Calculated properties

1. pristine α-Al<sub>2</sub>O<sub>3</sub>(0001), surface Al atom (bonded to 3 O, and to I of the adsorbate; 0.8 Å above the adsorbate-free surface's top heavy atom; one of 3 alike) beside reacted SiI4 (split into I3Si (on Al and O) and I (on Al)), 0.73 nm⁻² coverage: PBEsol ΔSCF on r2SCAN+rVV10 geometries (remark: its lab check passed, but had no case like this; its calibration, in a metal, may not carry over; other products may be lower) Al 2p3/2 core-electron binding energy (CEBE) from the adsorbate-free substrate's vacuum level on a scale anchored to one measured line 78.69 eV